First-principles data

| crystal | symmetry | functional | result | experimental value |
|---|---|---|---|---|
| HPC-Bi2O3 | - | r2SCAN meta-GGA | density 10.15 g/cm³; energy above competing phases 52 meV/atom; cohesive energy 3.85 eV/atom | Bi2O3 (P21/c): cohesive energy = 3.61 eV per atom (heats of formation); Bi2O3 (α, P21/c): density = 9.4 g/cm³ (X-ray density) |
| ordered LiI0.5Br0.5 | R-3m | r2SCAN meta-GGA | density 3.82 g/cm³; energy above competing phases 35 meV/atom; cohesive energy 2.97 eV/atom | - |
| magnesium iron chromium oxide (MgFeCrO4) | Imma | GGA-PBE | density 4.44 g/cm³; energy above competing phases -12 meV/atom; cohesive energy 5.26 eV/atom | - |
| silver vanadium oxide (AgVO3) | C2 | GGA-PBE | density 3.89 g/cm³; energy above competing phases 38 meV/atom; cohesive energy 5.11 eV/atom | AgVO3 (orthorhombic): density = 5200 kg/m³ |
| K3BCl6 | C2/m | r2SCAN+rVV10 | density 1.96 g/cm³; energy above competing phases 47 meV/atom; cohesive energy 3.51 eV/atom | - |
| cadmium palladium chloride (CdPdCl4) | P-42_1m | r2SCAN+rVV10 | density 4.09 g/cm³; energy above competing phases 67 meV/atom; cohesive energy 2.84 eV/atom | - |
| thallium silver oxide (TlAg2O3) | C2/m | r2SCAN meta-GGA | density 8.23 g/cm³; energy above competing phases 44 meV/atom; cohesive energy 3.10 eV/atom | - |
| Li-Pd-Pt-Zn compound LiPdPtZn | F-43m | r2SCAN meta-GGA | density 11.60 g/cm³; energy above competing phases -5 meV/atom; cohesive energy 3.83 eV/atom; states at Fermi level 0.17 per eV per atom | - |
| niobium tungsten silicide (Nb2W3Si3) | I4/m | GGA-PBE | density 11.27 g/cm³; energy above competing phases -8 meV/atom; cohesive energy 7.00 eV/atom; states at Fermi level 0.55 per eV per atom | - |
| beta-Ag2HgI4 | - | GGA-PBE | density 5.47 g/cm³; energy above competing phases -6 meV/atom; cohesive energy 1.79 eV/atom | density = 6.02 g/cm³ |
| Yb2SiO4 | C2/m | r2SCAN meta-GGA | density 8.34 g/cm³; cohesive energy 6.07 eV/atom | - |
| V-Be compound VBe2 | Fd-3m | r2SCAN meta-GGA | density 3.95 g/cm³; energy above competing phases -55 meV/atom; cohesive energy 4.34 eV/atom; states at Fermi level 0.53 per eV per atom | VBe2 (P63/mmc): density = 3.834 g/cm³ (X-ray density) |